Simulation summary

When a bilayer of GaSe-type GaInSe2 (Se-In-Ga-Se from the bottom) on GaSe-type GaInSe2 (Se-Ga-In-Se from the bottom) midway between AbbA BccB and AbbA CaaC stacking (sites lettered from the bottom, anions in capitals) is calculated with LDA (remark: not checked against measurements), the energy referenced to the AbbA BccB configuration is 15.99 meV per unit cell and the spacing of the atomic planes bounding the van der Waals gap is 3.093 Å. We ran r²SCAN+rVV10 on a bilayer of GaSe-type In2SeTe (Se-In-In-Te from the bottom) in AbbA AbbA stacking (sites lettered from the bottom, anions in capitals) (remark: not checked against measurements) and found that its energy referenced to the AbbA BccB configuration is 93.88 meV per unit cell, its spacing of the atomic planes bounding the van der Waals gap is 4.052 Å and its potential step (top vacuum minus bottom vacuum) is 578.7 mV.